DFT results

Compound; Case; Theory; Remark; Result
bare RuAl(110) following sulfur adsorption, 8.0 × 10¹⁴ cm⁻² S added; 1.00 nm² cell; r2SCAN+rVV10; r2SCAN+rVV10's magnetism here may be an artefact; "q_Al from Bader analysis before modification, averaged over surface Al that will bond to 1 added S 1.72 e; post-modification mean Bader charge of surface Al bound to 1 added S 2.14 e; ⟨d(Al–Ru)⟩ of the intact back bonds before modification for surface Al bonded to 1 of the added S atoms 2.574 Å; average length of the unbroken Al–Ru back bonds after surface modification, for surface Al atoms with 1 added S attached 2.559 Å"
reconstructed hydroxylated (0001) surface of hexagonal La₂O₃, carrying OH groups, following adsorption of 6.7 HF per nm²; 1.20 nm² cell; r2SCAN+rVV10; a rebuilt layer, which a real surface needn't reach; "q_O from Bader analysis before modification, averaged over surface O that will bond to 1 added H -1.37 e; post-modification mean Bader charge of surface O bound to 1 added H -1.35 e; ⟨d(O–La)⟩ of the intact back bonds before modification for surface O bonded to 1 of the added H atoms 2.520 Å; average length of the unbroken O–La back bonds after surface modification, for surface O atoms with 1 added H attached 2.684 Å"
OH-terminated amorphous Ta₂O₅ (restructured, HF uptake of 6.3 molecules nm⁻²); 1.27 nm² cell; r2SCAN+rVV10; "a rebuilt layer, which a real surface needn't reach; one patch of a glass that a learned potential made"; "q_Ta from Bader analysis before modification, averaged over surface Ta that will bond to 1 added F 3.02 e; post-modification mean Bader charge of surface Ta bound to 1 added F 3.09 e; ⟨d(Ta–O)⟩ of the intact back bonds before modification for surface Ta bonded to 1 of the added F atoms 1.944 Å; average length of the unbroken Ta–O back bonds after surface modification, for surface Ta atoms with 1 added F attached 1.971 Å"
aluminum (111) surface, bare before adsorption, with 4.8 × 10¹⁴ Cl atoms/cm² adsorbed; 0.83 nm² cell; r2SCAN+rVV10; a rebuilt layer, which a real surface needn't reach; "q_Al from Bader analysis before modification, averaged over surface Al that will bond to 1 added Cl 0.01 e; post-modification mean Bader charge of surface Al bound to 1 added Cl 0.31 e; mean Al–Al back-bond length before modification, for back bonds that stay intact, surface Al bonded to 1 of the added Cl 2.835 Å; mean interatomic distance along intact Al–Al back bonds in the modified surface, for surface Al binding 1 added Cl 2.862 Å"
amine-functionalized monoclinic HfO₂(001) with 3.8 NH₂/nm² and 3.8 OH/nm², both in bridging sites, after HCl adsorption at 7.6 molecules/nm²; 1.05 nm² cell; r2SCAN+rVV10; "a rebuilt layer, which a real surface needn't reach; the starting surface has a lower form"; "q_N from Bader analysis before modification, averaged over surface N that will bond to 1 added H -1.33 e; post-modification mean Bader charge of surface N bound to 1 added H -1.24 e; ⟨d(N–Hf)⟩ of the intact back bonds before modification for surface N bonded to 1 of the added H atoms 2.200 Å; average length of the unbroken N–Hf back bonds after surface modification, for surface N atoms with 1 added H attached 2.341 Å"
4H-SiC(0001), with one H on each top Si atom, after adsorbing 6.1 O per nm²; 0.98 nm² cell; r2SCAN+rVV10; "a rebuilt layer, which a real surface needn't reach; on the hexagonally stacked one of this polytype's two terraces; this coverage is unstable against its neighbours, or a lower structure was missed"; "q_Si from Bader analysis before modification, averaged over surface Si that will bond to 1 added O 2.88 e; post-modification mean Bader charge of surface Si bound to 1 added O 3.04 e; ⟨d(Si–C)⟩ of the intact back bonds before modification for surface Si bonded to 1 of the added O atoms 1.882 Å; average length of the unbroken Si–C back bonds after surface modification, for surface Si atoms with 1 added O attached 1.867 Å"
AlN(10-10), with one NH2 on each top Al and one H on each top N, after adsorbing 8.6 HCl per nm²; 0.93 nm² cell; r2SCAN+rVV10; -; "q_N from Bader analysis before modification, averaged over surface N that will bond to 1 added H -1.55 e; post-modification mean Bader charge of surface N bound to 1 added H -1.41 e"
molybdenum (100) surface, bare before adsorption, with 7.6 × 10¹⁴ N atoms/cm² adsorbed; 0.79 nm² cell; r2SCAN+rVV10; r2SCAN+rVV10's magnetism here may be an artefact; "q_Mo from Bader analysis before modification, averaged over surface Mo that will bond to 1 added N 0.05 e; post-modification mean Bader charge of surface Mo bound to 1 added N 0.31 e; mean Mo–Mo back-bond length before modification, for back bonds that stay intact, surface Mo bonded to 1 of the added N 2.695 Å; mean interatomic distance along intact Mo–Mo back bonds in the modified surface, for surface Mo binding 1 added N 2.745 Å"
initially bare Ru(0001), after adsorbing 7.9 Cl per nm²; 0.76 nm² cell; r2SCAN+rVV10; -; "q_Ru from Bader analysis before modification, averaged over surface Ru that will bond to 1 added Cl -0.06 e; post-modification mean Bader charge of surface Ru bound to 1 added Cl 0.17 e; mean Ru–Ru back-bond length before modification, for back bonds that stay intact, surface Ru bonded to 1 of the added Cl 2.656 Å; mean interatomic distance along intact Ru–Ru back bonds in the modified surface, for surface Ru binding 1 added Cl 2.649 Å"
initially bare Si0.5Ge0.5(100), with buckled dimers (p(2×2)), after adsorbing 16.3 F per nm²; 1.23 nm² cell; r2SCAN+rVV10; "a rebuilt layer, which a real surface needn't reach; one random arrangement of the alloy"; "q_Ge from Bader analysis before modification, averaged over surface Ge that will bond to 1 added F 0.02 e; post-modification mean Bader charge of surface Ge bound to 1 added F 0.47 e; mean length of the intact back bonds to Ge, Si before the modification (surface Ge bonded to 1 F of the added atoms) 2.486 Å; mean length of the intact back bonds to Ge, Si after the modification (surface Ge bonded to 1 F of the added atoms) 2.429 Å"
iridium (111) surface, bare before adsorption, with 3.9 × 10¹⁴ F atoms/cm² adsorbed; 0.76 nm² cell; r2SCAN+rVV10; -; "q_Ir from Bader analysis before modification, averaged over surface Ir that will bond to 1 added F -0.07 e; post-modification mean Bader charge of surface Ir bound to 1 added F 0.37 e; mean Ir–Ir back-bond length before modification, for back bonds that stay intact, surface Ir bonded to 1 of the added F 2.699 Å; mean interatomic distance along intact Ir–Ir back bonds in the modified surface, for surface Ir binding 1 added F 2.720 Å"
HCl/α-Al₂O₃(0001) adsorption system (0.7 molecules nm⁻², initially clean surface); 1.37 nm² cell; r2SCAN+rVV10; -; "q_Al from Bader analysis before modification, averaged over surface Al that will bond to 1 added Cl 2.55 e; post-modification mean Bader charge of surface Al bound to 1 added Cl 2.56 e; ⟨d(Al–O)⟩ of the intact back bonds before modification for surface Al bonded to 1 of the added Cl atoms 1.687 Å; average length of the unbroken Al–O back bonds after surface modification, for surface Al atoms with 1 added Cl attached 1.773 Å"
H-terminated Si(110) (one H per top Si atom) with 3.2 HCl per nm² adsorbed; 1.25 nm² cell; r2SCAN+rVV10; a rebuilt layer, which a real surface needn't reach; "⟨q_Bader⟩ before modification, lifted surface Si bonded to 2 added Cl 0.67 e; bond length d_avg before modification (unbroken backbonds to Si neighbors, lifted surface Si coordinated to 2 added Cl) 2.344 Å; final (post-modification) average length of the surviving Si–Si back bonds of a lifted surface Si that has gained 2 Cl from the added atoms 2.343 Å"
(10-10)-oriented wurtzite ZnO with 1.5 HCl/nm² adsorbed on a previously adsorbate-free surface; 1.34 nm² cell; r2SCAN+rVV10; -; "q_Zn from Bader analysis before modification, averaged over surface Zn that will bond to 1 added Cl 1.24 e; post-modification mean Bader charge of surface Zn bound to 1 added Cl 1.26 e; ⟨d(Zn–O)⟩ of the intact back bonds before modification for surface Zn bonded to 1 of the added Cl atoms 1.888 Å; average length of the unbroken Zn–O back bonds after surface modification, for surface Zn atoms with 1 added Cl attached 1.984 Å"
TiN(100) from a bare start, with 5.6 N per nm² substituted, each by 3 Cl; 0.71 nm² cell; r2SCAN+rVV10; a rebuilt layer, which a real surface needn't reach; "⟨q_Bader⟩ before modification, lifted surface Ti bonded to 5 added Cl 1.84 e; average Bader charge after modification on lifted surface Ti bonded to 5 added Cl 1.84 e"
fluorinated β-Ga₂O₃(010) (rearranged, terminal + bridging F) with 5.8 HF/nm² adsorbed; 1.37 nm² cell; r2SCAN+rVV10; a rebuilt layer, which a real surface needn't reach; "⟨q_Bader⟩ before modification, lifted surface O bonded to 2 added H -1.32 e; average Bader charge after modification on lifted surface O bonded to 2 added H -1.20 e; initial mean length of the O–Ga back bonds that survive modification, for surface O that ends up lifted and bonded to 2 added H 1.862 Å; average length of the intact O–Ga back bonds after surface modification (lifted surface O bonded to 2 added H) 2.013 Å"